compound  symmetry  theory  result
D022 TaNi3  I4/mmm, tetragonal  DFT-r2SCAN  first-neighbor distance r(Ni–Ni) 2.54 Å; first-neighbor distance r(Ta–Ni) 2.54 Å
Hf2PTe  P63/mmc  DFT-r2SCAN  first-neighbor distance r(Hf–P) 2.54 Å; first-neighbor distance r(Hf–Te) 3.00 Å